Relaxed structures from a DFT study of Sn on Zn's site in MgZn3Se4 (P-43m)

They can include metastable forms and reference structures, such as a clean host or a free molecule. Learned potentials proposed many of the starting structures, and made any amorphous part.

A periodic cell (Mg12Se48SnZn35, charge +1, atomic moments summing to 0.7 μB), relaxed in r2SCAN:
96
Lattice="5.7376 11.4751 5.7376 5.7376 5.7376 -11.4751 -5.7376 11.4751 -5.7376" pbc="T T T"
Se 4.248 12.956 -12.959
Se 1.467 15.747 -12.948
Zn 2.868 14.348 -11.475
Mg 0.028 17.148 -11.404
Zn 2.94 20.039 -11.402
Se 4.131 10.137 -10.133
Se 1.446 12.964 -10.022
Se -1.493 15.723 -9.982
Se 4.268 15.74 -10.012
Se 1.472 18.679 -9.997
Se 4.29 21.492 -9.983
Sn 5.74 8.6 -8.602
Zn 2.793 11.542 -8.568
Zn 0.001 14.346 -8.603
Zn 5.732 14.349 -8.609
Zn 2.877 17.196 -8.603
Zn 0 20.073 -8.589
Zn 5.734 20.06 -8.605
Zn 2.87 22.952 -8.592
Zn 5.732 25.808 -8.606
Se 1.463 9.999 -7.206
Se -1.442 12.923 -7.231
Se 4.267 12.944 -7.208
Se 1.471 15.736 -7.209
Se 7.202 15.74 -7.208
Se 4.27 18.669 -7.21
Se 1.47 21.476 -7.208
Se 7.185 21.486 -7.227
Se 4.268 24.426 -7.199
Se 4.122 7.072 -7.063
Se 7.351 10.141 -7.075
Zn -2.783 14.377 -5.807
Zn 8.536 20.039 -5.805
Zn 2.795 8.643 -5.657
Mg 0.009 11.476 -5.732
Mg 5.708 11.537 -5.669
Zn 2.861 14.342 -5.732
Zn 8.597 14.346 -5.744
Mg 0.015 17.211 -5.744
Mg 5.726 17.197 -5.739
Zn 2.871 20.07 -5.749
Mg 5.727 22.946 -5.74
Se -4.116 12.81 -4.401
Se -1.44 9.98 -4.285
Se 4.27 10 -4.257
Se 1.472 12.937 -4.267
Se -1.454 15.744 -4.268
Se 4.263 15.733 -4.266
Se 10.003 15.744 -4.264
Se 1.477 18.673 -4.279
Se 7.198 18.674 -4.27
Se 4.272 21.468 -4.278
Se 1.443 7.188 -4.24
Se 7.218 12.967 -4.243
Zn 2.867 5.734 -2.857
Zn 0.002 8.604 -2.858
Zn 2.857 11.466 -2.858
Zn 0.018 14.339 -2.868
Zn 5.709 14.333 -2.854
Zn 8.526 17.134 -2.893
Zn 2.862 17.202 -2.875
Zn -2.789 17.286 -2.907
Zn 0.018 20.076 -2.892
Zn 5.722 20.074 -2.869
Zn 2.874 22.939 -2.889
Zn -2.783 11.402 -2.828
Se 1.468 4.257 -1.465
Se 4.268 7.197 -1.462
Se 1.468 9.996 -1.466
Se -1.452 12.939 -1.46
Se 4.258 12.927 -1.463
Se 1.471 15.738 -1.471
Se -1.436 18.707 -1.458
Se 4.268 18.669 -1.475
Se 1.493 21.461 -1.493
Se 7.171 15.717 -1.445
Mg 0.031 5.798 -0.058
Mg -0.023 22.884 -0.063
Zn 2.878 8.607 -0.006
Mg 0.017 11.464 0.01
Mg 5.736 11.464 -0.003
Zn 2.863 14.333 -0.005
Zn 8.593 14.327 0.01
Mg 0.016 17.209 0.001
Mg 5.719 17.209 0.01
Zn 2.875 20.065 -0.008
Se 1.472 7.21 1.47
Se 4.274 9.997 1.466
Se 1.471 12.94 1.472
Se 7.197 12.933 1.474
Se 4.263 15.73 1.471
Se 1.47 18.687 1.469
Zn 2.865 11.458 2.857
Zn 5.734 14.337 2.861
Zn 2.866 17.204 2.855
Se 4.264 12.935 4.264

A periodic cell (Mg6Se24SnZn17), relaxed in r2SCAN with forces of up to 0.13 eV/Å left:
48
Lattice="-5.7376 -5.7376 5.7376 -5.7376 5.7376 5.7376 -5.7376 0 -11.4751" pbc="T T T"
Se -7.19 -1.428 -10.011
Se -10.039 -1.512 -7.165
Se -7.363 1.241 -6.955
Zn -8.505 -2.881 -5.78
Mg -5.666 -0.086 -5.657
Zn -8.635 2.885 -5.691
Se -9.649 -4.583 -4.506
Se -7.184 -1.517 -4.231
Se -10.029 1.493 -4.243
Sn -11.612 -3.023 -3.117
Zn -8.579 0.015 -2.913
Zn -2.783 -0.013 -2.865
Zn -5.705 2.783 -2.887
Zn -11.447 2.934 -2.884
Se -7.157 -4.281 -1.455
Se -9.951 -1.467 -1.474
Se -4.232 -1.457 -1.494
Se -7.186 1.445 -1.467
Se -12.871 1.499 -1.536
Se -9.945 4.287 -1.483
Zn -8.573 -2.895 0.006
Mg -11.473 0.003 -0.03
Mg -5.691 -0.004 -0.009
Zn -8.588 2.862 -0.015
Se -12.835 -1.565 1.436
Se -10.001 1.471 1.433
Se -4.208 1.46 1.445
Se -7.165 4.277 1.423
Se -9.934 -4.31 1.477
Se -7.208 -1.434 1.45
Zn -8.607 0.015 2.841
Zn -5.695 2.877 2.788
Zn -5.8 -2.829 2.876
Zn -14.153 -0.098 2.88
Zn -2.912 -0.06 2.906
Zn -11.434 2.839 2.884
Se -10.042 -1.465 4.192
Se -7.202 1.541 4.182
Se -7.188 -4.254 4.303
Mg -5.715 0.121 5.646
Zn -8.647 -2.81 5.677
Mg -11.41 0.012 5.74
Zn -8.573 2.896 5.722
Mg -5.688 5.677 5.67
Se -7.463 -1.107 6.952
Se -10.061 1.59 7.198
Zn -8.694 0.153 8.615
Se -9.962 -1.503 9.935

A periodic cell (Mg6Se24SnZn17, charge +2), relaxed in HSE06:
48
Lattice="-5.7376 -5.7376 5.7376 -5.7376 5.7376 5.7376 -5.7376 0 -11.4751" pbc="T T T"
Se -7.254 1.415 -7.155
Zn -8.547 -2.787 -5.806
Mg -5.672 -0.045 -5.681
Zn -8.668 2.95 -5.672
Se -9.961 -4.321 -4.32
Se -7.199 -1.472 -4.263
Se -10.016 1.465 -4.276
Sn -11.477 -2.873 -2.867
Zn -2.87 -0.027 -2.869
Zn -8.527 0.077 -2.93
Zn -11.476 2.872 -2.869
Zn -5.73 2.864 -2.837
Se -7.188 -4.262 -1.465
Se -4.273 -1.462 -1.46
Se -12.936 1.465 -1.462
Se -10.018 4.251 -1.459
Se -9.959 -1.418 -1.417
Se -7.203 1.472 -1.447
Mg -5.735 -0.007 -0.008
Zn -8.602 2.867 0.02
Zn -8.537 -2.953 0.084
Mg -11.514 0.055 0.068
Se -10.015 -4.271 1.494
Se -12.936 -1.464 1.485
Se -7.202 -1.454 1.459
Se -9.996 1.465 1.475
Se -4.29 1.476 1.467
Se -7.206 4.274 1.461
Zn -5.746 -2.873 2.836
Zn -2.933 -0.067 2.766
Zn -8.608 -0.01 2.868
Zn -11.44 2.866 2.881
Zn -5.775 2.866 2.857
Zn -14.283 -0.067 2.971
Se -7.198 -4.27 4.243
Se -10.012 -1.453 4.279
Se -4.28 -1.462 4.255
Se -7.22 1.465 4.263
Se -4.281 4.267 4.264
Zn -8.679 -2.956 5.65
Mg -11.481 -0.009 5.748
Mg -5.705 0.056 5.672
Zn -8.614 2.868 5.716
Mg -5.807 5.692 5.684
Se -7.258 -1.42 7.154
Se -10.011 1.472 7.184
Se -7.198 4.25 7.198
Zn -8.688 0.076 8.667

A periodic cell (Mg6Se24SnZn17, charge +1, net moment 1 μB), relaxed in HSE06 with forces of up to 0.16 eV/Å left:
48
Lattice="-5.7376 -5.7376 5.7376 -5.7376 5.7376 5.7376 -5.7376 0 -11.4751" pbc="T T T"
Se -7.323 1.339 -7.092
Zn -8.55 -2.843 -5.785
Mg -5.703 -0.057 -5.683
Zn -8.668 2.895 -5.689
Se -9.895 -4.399 -4.382
Se -7.209 -1.487 -4.247
Se -10.029 1.458 -4.249
Sn -11.476 -2.868 -2.867
Zn -2.87 -0.021 -2.87
Zn -8.537 0.062 -2.89
Zn -11.477 2.88 -2.868
Se -7.2 -4.275 -1.464
Se -4.274 -1.456 -1.457
Se -12.925 1.458 -1.487
Se -7.175 1.496 -1.464
Se -10.008 4.268 -1.47
Se -9.884 -1.354 -1.346
Mg -5.742 0.001 -0.002
Zn -8.598 2.875 0
Zn -8.533 -2.904 0.067
Mg -11.491 0.058 0.056
Se -12.92 -1.494 1.448
Se -9.997 -4.281 1.463
Se -1.472 -1.471 1.471
Se -7.187 -1.447 1.493
Se -9.999 1.496 1.48
Se -4.276 1.463 1.464
Se -7.204 4.281 1.456
Zn -2.941 -0.068 2.83
Zn -5.756 2.869 2.84
Zn -11.45 -2.875 2.855
Zn -5.763 -2.876 2.88
Zn -14.276 -0.068 2.907
Zn -8.607 0.013 2.867
Zn -11.459 2.869 2.896
Se -10.027 -1.446 4.243
Se -4.272 4.251 4.249
Se -7.217 -4.28 4.273
Se -4.297 -1.493 4.291
Se -7.215 1.496 4.256
Zn -8.68 -2.904 5.668
Mg -11.473 -0.001 5.74
Mg -5.727 0.058 5.684
Zn -8.617 2.874 5.736
Mg -5.779 5.681 5.685
Se -7.331 -1.357 7.087
Se -10.038 1.494 7.2
Zn -8.678 0.06 8.629

A periodic cell (Mg6Se24SnZn17), relaxed in HSE06:
48
Lattice="-5.7376 -5.7376 5.7376 -5.7376 5.7376 5.7376 -5.7376 0 -11.4751" pbc="T T T"
Se -10.05 -1.523 -7.157
Se -7.397 1.246 -7.03
Zn -8.548 -2.886 -5.768
Mg -5.731 -0.071 -5.682
Zn -8.675 2.852 -5.706
Se -9.839 -4.477 -4.436
Se -7.213 -1.505 -4.224
Se -10.043 1.453 -4.232
Zn -2.872 -0.023 -2.873
Zn -8.531 0.067 -2.864
Zn -11.479 2.881 -2.867
Zn -5.735 -2.867 -2.816
Sn -11.475 -2.837 -2.849
Se -7.21 -4.286 -1.457
Se -12.915 1.453 -1.502
Se -7.143 1.525 -1.472
Se -10.004 4.272 -1.471
Se -4.276 -1.449 -1.445
Se -9.777 -1.251 -1.24
Mg -5.755 0.005 0.003
Zn -8.599 2.875 -0.012
Zn -8.52 -2.87 0.073
Mg -11.475 0.068 0.057
Se -9.984 -4.295 1.442
Se -12.91 -1.517 1.418
Se -7.201 4.287 1.445
Se -1.477 -1.467 1.471
Se -7.163 -1.441 1.531
Se -10.004 1.525 1.496
Se -4.269 1.452 1.454
Zn -11.436 -2.873 2.814
Zn -5.74 2.869 2.817
Zn -5.774 -2.884 2.918
Zn -14.268 -0.081 2.87
Zn -2.956 -0.086 2.864
Zn -8.604 0.032 2.866
Se -10.045 -1.436 4.206
Se -7.207 1.521 4.243
Se -4.267 4.237 4.226
Se -7.233 -4.298 4.288
Zn -8.692 -2.873 5.66
Mg -11.464 0.004 5.732
Mg -5.741 0.061 5.685
Zn -8.614 2.874 5.744
Mg -5.753 5.669 5.683
Se -7.42 -1.277 6.99
Se -10.064 1.516 7.204
Zn -8.677 0.059 8.596

A periodic cell (Mg6Se24SnZn17, charge -2), relaxed in HSE06 with forces of up to 0.17 eV/Å left:
48
Lattice="-5.7376 -5.7376 5.7376 -5.7376 5.7376 5.7376 -5.7376 0 -11.4751" pbc="T T T"
Mg -5.757 0.007 -11.393
Se -7.511 1.248 -7.188
Se -10.037 -1.536 -7.081
Mg -5.614 0.194 -5.894
Zn -8.691 2.833 -5.802
Zn -8.485 -2.862 -5.716
Se -7.067 -1.377 -4.366
Se -9.893 -4.308 -4.31
Se -10.07 1.463 -4.292
Se -4.207 1.392 -4.135
Zn -8.461 0.139 -2.979
Zn -5.72 -2.819 -2.902
Zn -11.486 2.867 -2.852
Zn -2.891 -0.073 -2.729
Sn -11.135 -2.825 -2.252
Se -7.086 1.675 -1.57
Se -9.957 4.292 -1.552
Se -12.907 1.417 -1.49
Se -4.38 -1.455 -1.352
Se -9.092 -0.985 -0.964
Zn -9.206 -3.535 -0.627
Mg -11.246 0.005 -0.159
Mg -6.093 -0.081 0.004
Zn -8.595 2.885 -0.046
Se -12.823 -1.508 1.209
Se -4.453 1.411 1.384
Se -1.519 -1.472 1.505
Se -9.977 1.523 1.473
Se -7.236 4.297 1.491
Se -7.241 -1.563 1.648
Zn -14.195 -0.098 2.707
Zn -11.365 -2.744 2.756
Zn -3.12 -0.092 2.795
Zn -8.522 0.039 2.877
Zn -5.757 2.874 2.862
Zn -5.819 -2.855 3.031
Se -10.046 -1.351 4.236
Se -12.843 1.356 4.151
Se -7.217 1.553 4.332
Se -4.33 4.311 4.274
Se -7.267 -4.316 4.397
Zn -8.772 -2.851 5.706
Mg -11.481 0.026 5.796
Mg -5.847 -0.043 5.765
Zn -8.687 2.867 5.8
Se -7.403 -1.457 7.08
Se -10.091 1.517 7.302
Zn -8.628 -0.019 8.545

A periodic cell (Mg6Se24SnZn17, charge -4), relaxed in HSE06 with forces of up to 0.14 eV/Å left:
48
Lattice="-5.7376 -5.7376 5.7376 -5.7376 5.7376 5.7376 -5.7376 0 -11.4751" pbc="T T T"
Se -7.351 1.184 -7.334
Se -10.045 -1.553 -7.006
Mg -5.848 0.03 -5.757
Zn -8.546 -2.989 -5.675
Mg -11.443 5.558 -5.735
Mg -11.458 -0.036 -5.485
Se -9.985 -4.443 -4.397
Se -9.952 1.632 -4.368
Se -4.305 1.415 -4.251
Se -7.254 -1.471 -4.219
Zn -8.913 -0.03 -2.953
Zn -11.438 2.822 -2.903
Zn -5.8 -2.855 -2.819
Zn -2.98 -0.045 -2.806
Sn -10.889 -2.101 -2.481
Se -7.135 1.665 -1.578
Se -15.658 -1.533 -1.508
Se -12.904 1.44 -1.5
Se -10.042 4.288 -1.436
Se -4.43 -1.427 -1.343
Zn -13.14 -2.201 -0.994
Zn -9.413 -3.333 -0.742
Se -8.971 -0.801 -0.642
Mg -11.338 -0.048 -0.07
Mg -6.234 -0.111 0.005
Zn -8.603 2.856 -0.029
Se -12.89 -1.428 1.405
Se -4.5 1.32 1.384
Se -1.55 -1.505 1.492
Se -7.251 4.258 1.549
Se -10.014 1.545 1.558
Se -7.221 -1.559 1.808
Zn -11.412 -2.74 2.792
Zn -14.351 -0.058 2.793
Zn -3.112 -0.111 2.862
Zn -5.702 2.829 2.901
Zn -8.546 0.066 2.972
Zn -5.811 -2.896 3.148
Se -10.067 -1.374 4.299
Se -12.973 1.397 4.262
Se -7.3 -4.416 4.408
Se -7.173 1.515 4.415
Zn -8.818 -2.952 5.731
Mg -11.559 0.011 5.816
Zn -8.697 2.876 5.781
Se -7.465 -1.489 7.05
Se -10.142 1.534 7.275
Zn -8.663 0.01 8.528

A periodic cell (Mg6Se24SnZn17, charge -3, net moment 1 μB), relaxed in HSE06:
48
Lattice="-5.7376 -5.7376 5.7376 -5.7376 5.7376 5.7376 -5.7376 0 -11.4751" pbc="T T T"
Se -7.471 1.365 -7.299
Se -9.987 -1.515 -7.064
Mg -5.64 0.288 -5.927
Zn -8.647 2.836 -5.791
Zn -8.483 -2.931 -5.703
Mg -11.449 5.695 -5.681
Se -9.909 -4.349 -4.369
Se -7.06 -1.373 -4.417
Se -10.054 1.458 -4.283
Zn -8.421 0.132 -2.991
Zn -5.735 -2.841 -2.946
Zn -11.489 2.875 -2.852
Zn -2.93 -0.072 -2.728
Sn -11.179 -2.478 -2.078
Se -7.07 1.753 -1.595
Se -12.866 1.408 -1.489
Se -10.001 4.314 -1.527
Se -4.412 -1.484 -1.362
Se -8.815 -0.931 -0.895
Zn -9.225 -3.438 -0.691
Mg -11.223 -0.183 -0.256
Mg -6.253 -0.158 -0.067
Zn -8.625 2.88 -0.057
Se -12.87 -1.48 1.278
Se -4.52 1.342 1.333
Se -10.007 1.473 1.432
Se -1.527 -1.475 1.492
Se -7.266 4.274 1.509
Se -9.923 -4.32 1.58
Se -7.188 -1.566 1.786
Zn -11.338 -2.702 2.73
Zn -14.264 -0.077 2.705
Zn -3.109 -0.057 2.784
Zn -5.758 2.829 2.837
Zn -8.545 0.054 2.901
Zn -5.767 -2.896 3.114
Se -12.868 1.366 4.145
Se -4.32 4.255 4.23
Se -10.045 -1.341 4.278
Se -7.275 -4.358 4.419
Se -7.221 1.541 4.356
Zn -8.801 -2.898 5.724
Mg -5.835 -0.073 5.793
Mg -11.529 0.031 5.805
Zn -8.707 2.865 5.808
Se -7.402 -1.517 7.094
Se -10.086 1.484 7.315
Zn -8.585 -0.038 8.57

A periodic cell (Mg6Se24SnZn17, charge -1, net moment 1 μB), relaxed in HSE06:
48
Lattice="-5.7376 -5.7376 5.7376 -5.7376 5.7376 5.7376 -5.7376 0 -11.4751" pbc="T T T"
Se -7.606 1.211 -7.067
Mg -5.698 0.102 -5.852
Zn -8.542 -2.819 -5.795
Zn -8.731 2.89 -5.758
Se -9.811 -4.459 -4.505
Se -7.138 -1.422 -4.318
Se -10.083 1.482 -4.277
Se -12.952 -1.524 -4.227
Zn -8.487 0.147 -2.982
Zn -5.751 -2.831 -2.857
Zn -2.895 -0.028 -2.85
Zn -11.5 2.878 -2.873
Sn -10.991 -3.273 -2.28
Se -7.206 -4.279 -1.502
Se -12.955 1.469 -1.531
Se -7.129 1.585 -1.514
Se -9.998 4.267 -1.509
Se -4.305 -1.453 -1.427
Se -9.627 -1.027 -1.198
Zn -8.59 -2.882 -0.001
Mg -5.835 0.002 -0.025
Mg -0.064 -0.024 -0.028
Mg -11.491 0.106 0.01
Zn -8.618 2.871 -0.028
Se -12.884 -1.526 1.367
Se -4.349 1.465 1.396
Se -9.978 -4.281 1.475
Se -7.182 -1.484 1.522
Se -1.522 -1.461 1.468
Se -10.011 1.525 1.495
Se -7.222 4.285 1.452
Zn -11.388 -2.815 2.826
Zn -14.274 -0.079 2.804
Zn -3.088 -0.095 2.803
Zn -5.755 2.86 2.841
Zn -5.794 -2.932 2.915
Zn -8.588 0.03 2.857
Se -4.333 4.296 4.222
Se -7.286 -4.287 4.306
Se -4.38 -1.535 4.309
Se -10.005 -1.409 4.252
Se -7.199 1.484 4.28
Mg -11.493 0.013 5.727
Zn -8.634 2.852 5.741
Zn -8.623 -2.792 5.767
Mg -5.83 -0.049 5.791
Se -10.055 1.474 7.207
Zn -8.611 -0.037 8.522

A periodic cell (Mg6Se24SnZn17, charge +2), relaxed in DD-RSH-CAM:
48
Lattice="-5.7376 -5.7376 5.7376 -5.7376 5.7376 5.7376 -5.7376 0 -11.4751" pbc="T T T"
Se -7.243 1.42 -7.158
Zn -8.547 -2.789 -5.805
Mg -5.674 -0.044 -5.683
Zn -8.668 2.948 -5.672
Se -9.972 -4.318 -4.318
Se -7.193 -1.467 -4.27
Se -10.022 1.456 -4.281
Sn -11.476 -2.866 -2.869
Zn -2.87 -0.02 -2.869
Zn -8.531 0.072 -2.928
Zn -11.476 2.87 -2.869
Zn -5.731 2.866 -2.833
Se -7.183 -4.268 -1.463
Se -4.276 -1.454 -1.456
Se -12.931 1.456 -1.457
Se -10.025 4.257 -1.454
Se -9.973 -1.424 -1.419
Se -7.202 1.464 -1.443
Mg -5.735 -0.006 -0.008
Zn -8.601 2.867 0.02
Zn -8.538 -2.952 0.082
Mg -11.514 0.05 0.064
Se -10.025 -4.273 1.486
Se -12.931 -1.46 1.477
Se -7.199 -1.446 1.452
Se -10.003 1.457 1.465
Se -4.294 1.47 1.464
Se -7.203 4.282 1.457
Zn -5.745 -2.871 2.833
Zn -2.931 -0.065 2.769
Zn -8.608 -0.007 2.868
Zn -11.439 2.867 2.879
Zn -5.776 2.867 2.858
Zn -14.284 -0.065 2.968
Se -7.189 -4.273 4.251
Se -4.286 -1.458 4.261
Se -10.016 -1.445 4.286
Se -7.213 1.457 4.272
Se -4.286 4.272 4.27
Zn -8.678 -2.954 5.653
Mg -11.481 -0.007 5.748
Mg -5.704 0.049 5.676
Zn -8.614 2.868 5.716
Mg -5.806 5.694 5.685
Se -7.244 -1.426 7.158
Se -10.013 1.464 7.179
Se -7.192 4.256 7.193
Zn -8.685 0.072 8.666

A periodic cell (Mg6Se24SnZn17, charge +1, net moment 1 μB), relaxed in DD-RSH-CAM:
48
Lattice="-5.7376 -5.7376 5.7376 -5.7376 5.7376 5.7376 -5.7376 0 -11.4751" pbc="T T T"
Se -7.32 1.327 -7.081
Zn -8.548 -2.841 -5.787
Mg -5.701 -0.059 -5.681
Zn -8.669 2.897 -5.688
Se -9.897 -4.412 -4.393
Se -7.202 -1.482 -4.252
Se -10.035 1.45 -4.257
Sn -11.475 -2.869 -2.867
Zn -2.87 -0.02 -2.87
Zn -8.535 0.065 -2.892
Zn -11.477 2.878 -2.869
Se -7.192 -4.279 -1.46
Se -12.919 1.451 -1.479
Se -7.171 1.488 -1.454
Se -10.015 4.271 -1.463
Se -4.28 -1.449 -1.45
Se -9.886 -1.344 -1.335
Mg -5.741 0.001 -0.001
Zn -8.597 2.875 0.001
Zn -8.532 -2.907 0.07
Mg -11.491 0.059 0.058
Se -12.914 -1.486 1.443
Se -7.198 4.288 1.45
Se -10.005 -4.286 1.461
Se -7.182 -1.439 1.485
Se -10.004 1.489 1.474
Se -4.284 1.459 1.459
Zn -2.942 -0.068 2.826
Zn -5.758 2.869 2.841
Zn -11.451 -2.874 2.859
Zn -5.762 -2.875 2.876
Zn -14.275 -0.069 2.911
Zn -8.607 0.015 2.867
Zn -11.456 2.869 2.896
Se -7.21 -4.285 4.275
Se -4.303 -1.485 4.296
Se -10.032 -1.438 4.252
Se -7.211 1.489 4.263
Se -4.279 4.256 4.254
Zn -8.681 -2.907 5.665
Mg -11.474 0 5.739
Mg -5.727 0.058 5.682
Zn -8.617 2.874 5.734
Mg -5.781 5.679 5.683
Se -7.33 -1.347 7.077
Se -10.043 1.487 7.19
Se -7.203 4.27 7.202
Zn -8.68 0.064 8.631

A periodic cell (Mg6Se24SnZn17), relaxed in DD-RSH-CAM:
48
Lattice="-5.7376 -5.7376 5.7376 -5.7376 5.7376 5.7376 -5.7376 0 -11.4751" pbc="T T T"
Se -10.054 -1.516 -7.149
Se -7.387 1.235 -7.024
Zn -8.549 -2.886 -5.766
Mg -5.728 -0.074 -5.68
Zn -8.673 2.852 -5.708
Se -9.85 -4.486 -4.442
Se -7.207 -1.499 -4.23
Se -10.048 1.447 -4.241
Zn -2.872 -0.024 -2.873
Zn -8.53 0.071 -2.865
Zn -11.479 2.88 -2.867
Zn -5.736 -2.867 -2.815
Sn -11.475 -2.834 -2.848
Se -7.203 -4.293 -1.451
Se -12.91 1.446 -1.494
Se -7.137 1.519 -1.464
Se -10.01 4.276 -1.466
Se -4.283 -1.444 -1.438
Se -9.779 -1.241 -1.229
Mg -5.755 0.004 0.003
Zn -8.599 2.873 -0.012
Zn -8.519 -2.872 0.074
Mg -11.474 0.07 0.059
Se -9.99 -4.301 1.439
Se -12.905 -1.51 1.41
Se -4.276 1.446 1.447
Se -7.195 4.291 1.438
Se -1.471 -1.464 1.466
Se -7.158 -1.435 1.525
Se -10.009 1.521 1.492
Zn -11.437 -2.872 2.814
Zn -5.739 2.871 2.815
Zn -5.773 -2.883 2.917
Zn -14.269 -0.079 2.871
Zn -2.956 -0.085 2.861
Zn -8.604 0.035 2.866
Se -10.05 -1.43 4.212
Se -7.202 1.518 4.246
Se -4.273 4.243 4.232
Se -7.228 -4.304 4.291
Zn -8.693 -2.875 5.659
Mg -11.464 0.002 5.732
Mg -5.742 0.063 5.682
Zn -8.614 2.873 5.744
Mg -5.756 5.666 5.681
Se -7.416 -1.268 6.98
Se -10.07 1.51 7.196
Zn -8.677 0.061 8.598

A periodic cell (Mg6Se24SnZn17, charge -1, net moment 1 μB), relaxed in DD-RSH-CAM with forces of up to 0.15 eV/Å left:
48
Lattice="-5.7376 -5.7376 5.7376 -5.7376 5.7376 5.7376 -5.7376 0 -11.4751" pbc="T T T"
Se -7.584 1.216 -7.073
Mg -5.696 0.1 -5.851
Zn -8.547 -2.816 -5.789
Zn -8.728 2.893 -5.762
Se -9.834 -4.451 -4.499
Se -7.129 -1.417 -4.324
Se -10.091 1.478 -4.287
Se -12.929 -1.532 -4.219
Zn -8.49 0.148 -2.987
Zn -5.753 -2.83 -2.853
Zn -2.895 -0.03 -2.85
Zn -11.501 2.877 -2.872
Sn -10.992 -3.272 -2.287
Se -7.2 -4.288 -1.496
Se -12.955 1.465 -1.522
Se -7.124 1.579 -1.51
Se -10.004 4.271 -1.504
Se -4.311 -1.448 -1.418
Se -9.646 -1.03 -1.207
Zn -8.596 -2.885 -0.006
Mg -5.836 0.002 -0.025
Mg -0.064 -0.021 -0.027
Mg -11.491 0.107 0.007
Zn -8.621 2.866 -0.028
Se -12.877 -1.518 1.361
Se -4.353 1.461 1.389
Se -7.218 4.288 1.444
Se -9.984 -4.289 1.471
Se -7.179 -1.483 1.512
Se -1.513 -1.455 1.462
Se -10.02 1.522 1.495
Zn -11.386 -2.813 2.826
Zn -14.28 -0.073 2.804
Zn -3.084 -0.091 2.801
Zn -5.755 2.859 2.84
Zn -5.794 -2.935 2.916
Zn -8.587 0.032 2.855
Se -4.34 4.302 4.225
Se -7.283 -4.294 4.313
Se -4.387 -1.526 4.315
Se -10.007 -1.402 4.261
Se -7.192 1.476 4.286
Mg -11.492 0.013 5.728
Zn -8.632 2.85 5.743
Zn -8.617 -2.791 5.773
Mg -5.831 -0.052 5.795
Se -10.057 1.465 7.204
Zn -8.604 -0.041 8.523

A periodic cell (Mg6Se24SnZn17, charge -2), relaxed in DD-RSH-CAM:
48
Lattice="-5.7376 -5.7376 5.7376 -5.7376 5.7376 5.7376 -5.7376 0 -11.4751" pbc="T T T"
Mg -5.754 0.013 -11.389
Se -7.512 1.242 -7.203
Se -10.051 -1.521 -7.079
Mg -5.618 0.197 -5.903
Zn -8.691 2.833 -5.807
Zn -8.497 -2.86 -5.719
Se -7.063 -1.374 -4.383
Se -9.919 -4.293 -4.301
Se -10.078 1.459 -4.298
Se -4.218 1.376 -4.136
Zn -8.451 0.148 -2.99
Zn -5.723 -2.807 -2.897
Zn -11.489 2.868 -2.85
Zn -2.889 -0.079 -2.726
Sn -11.133 -2.839 -2.212
Se -7.073 1.683 -1.572
Se -12.9 1.413 -1.476
Se -9.963 4.295 -1.548
Se -4.383 -1.453 -1.339
Se -9.086 -0.967 -0.965
Zn -9.164 -3.502 -0.588
Mg -11.241 0.001 -0.16
Mg -6.104 -0.085 -0.005
Zn -8.595 2.881 -0.05
Se -12.825 -1.5 1.203
Se -4.477 1.401 1.374
Se -1.511 -1.467 1.495
Se -9.986 1.53 1.472
Se -7.233 4.298 1.486
Se -7.231 -1.577 1.641
Zn -14.205 -0.088 2.71
Zn -11.355 -2.731 2.75
Zn -3.128 -0.095 2.779
Zn -8.529 0.034 2.864
Zn -5.756 2.877 2.865
Zn -5.813 -2.872 3.033
Se -12.831 1.355 4.157
Se -10.047 -1.341 4.25
Se -7.215 1.538 4.324
Se -7.263 -4.33 4.403
Zn -8.779 -2.865 5.704
Mg -11.483 0.026 5.799
Mg -5.852 -0.041 5.767
Zn -8.682 2.86 5.798
Se -7.395 -1.47 7.074
Se -10.087 1.5 7.294
Zn -8.614 -0.024 8.551
Se -10.072 -1.415 10.017

A periodic cell (Mg6Se24SnZn17, charge -4), relaxed in DD-RSH-CAM with forces of up to 0.12 eV/Å left:
48
Lattice="-5.7376 -5.7376 5.7376 -5.7376 5.7376 5.7376 -5.7376 0 -11.4751" pbc="T T T"
Se -7.345 1.175 -7.327
Se -10.061 -1.537 -7.004
Mg -5.855 0.016 -5.757
Zn -8.56 -2.978 -5.671
Mg -11.443 5.547 -5.734
Mg -11.443 -0.03 -5.458
Se -10.016 -4.435 -4.398
Se -9.937 1.671 -4.395
Se -4.312 1.409 -4.271
Se -7.244 -1.469 -4.224
Zn -8.928 -0.03 -2.98
Zn -11.431 2.832 -2.908
Zn -5.808 -2.848 -2.802
Zn -2.981 -0.048 -2.815
Sn -10.888 -2.072 -2.469
Se -7.131 1.663 -1.598
Se -15.658 -1.526 -1.507
Se -12.896 1.45 -1.491
Se -10.044 4.288 -1.422
Se -4.43 -1.42 -1.336
Zn -13.171 -2.217 -0.979
Zn -9.382 -3.307 -0.731
Se -8.976 -0.778 -0.633
Mg -11.33 -0.035 -0.07
Mg -6.245 -0.115 -0.005
Zn -8.598 2.844 -0.033
Se -12.887 -1.41 1.397
Se -4.52 1.304 1.38
Se -1.552 -1.506 1.486
Se -7.243 4.251 1.549
Se -10.023 1.56 1.566
Se -7.205 -1.571 1.806
Zn -11.404 -2.732 2.783
Zn -14.371 -0.052 2.792
Zn -3.115 -0.112 2.857
Zn -5.702 2.817 2.912
Zn -8.552 0.06 2.957
Zn -5.803 -2.915 3.154
Se -10.067 -1.366 4.313
Se -12.966 1.381 4.273
Se -7.295 -4.438 4.409
Se -7.166 1.486 4.418
Zn -8.819 -2.968 5.728
Mg -11.557 0.005 5.823
Zn -8.694 2.867 5.771
Se -7.457 -1.502 7.049
Se -10.136 1.521 7.269
Zn -8.645 0.017 8.53
